antifluorite magnesium silicide, +2% [111] uniaxial strain
functional: HSEsol
theoretical lowest direct bandgap: 2.353 eV
experiment: unstrained Mg2Si (antifluorite, Fm-3m): smallest direct gap = 2.27 eV (E0 transition at k = 0, tentative assignment, electroreflectance)